Formula	System	Theory	Remark	Reaction energy from total electronic energies [eV]	Gibbs reaction energy at 200 °C, all gases at 1 bar each [eV]	Gibbs reaction energy at 300 °C, all gases at 1 bar each [eV]	Gibbs reaction energy at 400 °C, all gases at 1 bar each [eV]
Mo(PF3)6 (g) + 18 H2 (g) = Mo (s) + 6 PH3 (g) + 18 HF (g)	-	RPBE//rev-vdW-DF2	this method missed its lab check, putting depositions too far uphill	7.93	3.55	2.41	1.31
reaction 1/2 [RhCl(PF3)2]2(g) → Rh(s) + 2 PF3(g) + Cl(g)	-	r2SCAN+rVV10//rev-vdW-DF2	this method missed its lab check, putting depositions too far uphill	3.89	2.00	1.64	1.29
reaction Ru(cod)(CO)3(g) + 8 (CH3)2NNH2(g) → Ru(s) + 8 CH3NCH2(g) + 8 HCN(g) + 3 CO(g) + 14 H2(g)	cod: 1,5-cyclooctadiene	rev-vdW-DF2	this method missed its lab check, putting depositions too far uphill	17.78	-3.24	-6.74	-10.28